{"formula": "orthorhombic ScInTe3", "sg": "Cmc2_1, #36", "xc": "ensemble Monte Carlo (on r2SCAN's valleys corrected by HSE06)", "remark": "with couplings borrowed from higher states", "electron mobility parallel to the electric field (Monte Carlo) [cm2/V·s]": 230}
{"formula": "defect chalcopyrite ZnAl2Te4", "case": "bands: r2scan, direction: fastest, kelvin: 300, field: 100, length: 50", "xc": "Monte Carlo on r2SCAN's valleys", "electron mobility parallel to the electric field (Monte Carlo) [cm2/V·s]": 150}
{"formula": "orthorhombic CaZnSe2", "sg": "Pmn2_1, #31", "xc": "ensemble Monte Carlo (on r2SCAN's valleys corrected by HSE06)", "electron mobility parallel to the electric field (Monte Carlo) [cm2/V·s]": 87, "average electron energy at 100 kV/cm [eV]": 0.078, "mean electron velocity over the first 50 nm of travel (E = 100 kV/cm) [10⁷ cm/s]": 0.72, "electron drift velocity at 100 kV/cm [10⁷ cm/s]": 0.76}
{"formula": "chalcopyrite MgGeP2", "case": "bands: hse06, direction: fastest, kelvin: 300, field: 100, length: 50, screening: 0.0169", "xc": "ensemble Monte Carlo (on r2SCAN's valleys corrected by HSE06, with an input set by hand)", "remark": "with an input chosen by hand", "electron mobility parallel to the electric field (Monte Carlo) [cm2/V·s]": 290}
{"formula": "tetragonal AgZn2BO4", "sg": "I-42m, #121", "xc": "ensemble Monte Carlo (on r2SCAN's valleys corrected by HSE06)", "electron mobility parallel to the electric field (Monte Carlo) [cm2/V·s]": 200, "average electron energy at 100 kV/cm [eV]": 0.059, "mean electron velocity over the first 50 nm of travel (E = 100 kV/cm) [10⁷ cm/s]": 1.04, "electron drift velocity at 100 kV/cm [10⁷ cm/s]": 1.11}
{"formula": "ZnAlAsSe", "sg": "Pmn21", "case": "bands: hse06, direction: fastest, kelvin: 300, field: 100, length: 50", "xc": "ensemble Monte Carlo (on r2SCAN's valleys corrected by HSE06)", "electron mobility parallel to the electric field (Monte Carlo) [cm2/V·s]": 1100}
{"formula": "orthorhombic Rb2PdP2", "sg": "Cmcm, #63", "xc": "ensemble Monte Carlo (on r2SCAN's valleys corrected by HSE06)", "remark": "with couplings borrowed from higher states", "electron mobility parallel to the electric field (Monte Carlo) [cm2/V·s]": 11, "average electron energy at 100 kV/cm [eV]": 0.043, "mean electron velocity over the first 50 nm of travel (E = 100 kV/cm) [10⁷ cm/s]": 0.11, "electron drift velocity at 100 kV/cm [10⁷ cm/s]": 0.11}
{"formula": "CuAu-ordered GaAlAs2", "case": "bands: hse06, direction: fastest, kelvin: 300, field: 100, length: 50, deformation: 0.5", "xc": "ensemble Monte Carlo (on r2SCAN's valleys corrected by HSE06, with an input set by hand)", "remark": "with an input chosen by hand", "electron mobility parallel to the electric field (Monte Carlo) [cm2/V·s]": 2000}
{"formula": "tetragonal Zn2GeS4", "sg": "I-4, #82", "case": "bands: hse06, direction: fastest, kelvin: 300, field: 100, length: 50", "xc": "ensemble Monte Carlo (on r2SCAN's valleys corrected by HSE06)", "electron mobility parallel to the electric field (Monte Carlo) [cm2/V·s]": 280}
{"formula": "AlSbO3", "sg": "R-3", "xc": "ensemble Monte Carlo (on r2SCAN's valleys corrected by HSE06)", "remark": "with couplings borrowed from higher states", "electron mobility parallel to the electric field (Monte Carlo) [cm2/V·s]": 32, "average electron energy at 100 kV/cm [eV]": 0.043, "mean electron velocity over the first 50 nm of travel (E = 100 kV/cm) [10⁷ cm/s]": 0.26, "electron drift velocity at 100 kV/cm [10⁷ cm/s]": 0.27}
{"formula": "rhombohedral Sc3GaO6", "sg": "R-3, #148", "xc": "ensemble Monte Carlo (on r2SCAN's valleys corrected by HSE06)", "remark": "with couplings borrowed from higher states", "electron mobility parallel to the electric field (Monte Carlo) [cm2/V·s]": 8, "average electron energy at 300 kV/cm [eV]": 0.050, "mean electron velocity over the first 50 nm of travel (E = 300 kV/cm) [10⁷ cm/s]": 0.163, "electron drift velocity at 300 kV/cm [10⁷ cm/s]": 0.16}
{"formula": "SrCa3O4", "sg": "Cmmm", "case": "bands: hse06, direction: fastest, kelvin: 300, field: 300, length: 50", "xc": "ensemble Monte Carlo (on r2SCAN's valleys corrected by HSE06)", "electron mobility parallel to the electric field (Monte Carlo) [cm2/V·s]": 63}
{"formula": "scheelite SrWO4", "case": "bands: hse06, direction: fastest, kelvin: 300, field: 300, length: 50, deformation: 0.5", "xc": "ensemble Monte Carlo (on r2SCAN's valleys corrected by HSE06, with an input set by hand)", "remark": "with an input chosen by hand", "electron mobility parallel to the electric field (Monte Carlo) [cm2/V·s]": 4}
{"formula": "tetragonal Ga2TeSe2", "sg": "I4_1md, #109", "case": "bands: hse06, direction: fastest, kelvin: 300, field: 100, length: 50, mass: 0.25", "xc": "ensemble Monte Carlo (on r2SCAN's valleys corrected by HSE06, with an input set by hand)", "remark": "with an input chosen by hand", "electron mobility parallel to the electric field (Monte Carlo) [cm2/V·s]": 200}